{"formula": "Zr2Ru3Sn", "sg": "P-3m1", "xc": "PET-OMat-S (machine-learned potential)", "remark": "without LO-TO splitting", "highest zone-center phonon frequency [cm-1]": 211}